the reaction SiBr2Cl2* → SiBrCl2* + Br* on Si-terminated ZrSi2(021) (axes c < a < b) was studied in rev-vdW-DF2 (remark: DFT didn't follow the whole path), where its Si-Br distance in the transition state (breaking bond) equals 2.28 Å, its magnitude of the transition state's imaginary frequency (rigid slab) equals 69 cm-1, its net Bader charge on the adsorbate in the transition state equals -0.17 e and its zero-point correction to the forward barrier equals -0.02 eV.